Compound; Symmetry; Case; Theory; Result
A15 Ti3Ir; Pm-3n, #223; +3.6% biaxial strain in the (001) plane; DFT (PBEsol); "D(E) averaged from about 0.2 eV below to about 0.2 eV above E_F 1.155 states/eV per atom; strain energy per atom 12.32 meV/atom; mean in-plane stress (negative in compression) 4.371 GPa"
Ag5Au; Pmmm, #47; -; DFT-LDA; D(E) averaged from about 0.2 eV below to about 0.2 eV above E_F 0.242 states/eV per atom
WTi5N3; P3m1; on the lattice of WMo5N3; vdW-DF2; D(E) averaged from about 0.2 eV below to about 0.2 eV above E_F 1.040 states/eV per atom
La2Rh6BC; Fm-3m, #225; on the lattice of Sm2Rh6BC; PBEsol+SOC; D(E) averaged from about 0.2 eV below to about 0.2 eV above E_F 0.505 states/eV per atom
Ta3Cu2; I4/mmm, #139; at 4 GPa; r²SCAN+SOC; D(E) averaged from about 0.2 eV below to about 0.2 eV above E_F 0.537 states/eV per atom
C11b Cr2Al; -; +2% uniaxial strain along [100], other dimensions held; SCAN; "D(E) averaged from about 0.2 eV below to about 0.2 eV above E_F 0.736 states/eV per atom; ⟨v_F⟩ 3.181 10⁵ m/s; strain energy per atom 5.767 meV/atom; σ_uniaxial (tensile > 0) 7.218 GPa"
TiGaAl; P-6m2, #187; on the lattice of ScGaAl; DFT (PBEsol); "D(E) averaged from about 0.2 eV below to about 0.2 eV above E_F 0.779 states/eV per atom; ⟨v_F⟩ 3.230 10⁵ m/s; directionally averaged bare plasma frequency 3.866 eV; Drude plasma frequency for light polarized in the basal plane 3.002 eV; intraband plasma frequency ω_p (E ∥ c) 5.177 eV; product of resistivity and electron mean free path, averaged over directions 12.87 10⁻¹⁶ Ω m²"
Hf2ZrCN2; P3m1, #156; +1.5% uniaxial strain along [11-20]; r2SCAN meta-GGA; "D(E) averaged from about 0.2 eV below to about 0.2 eV above E_F 0.259 states/eV per atom; strain energy per atom 3.529 meV/atom; σ_uniaxial (tensile > 0) 6.221 GPa"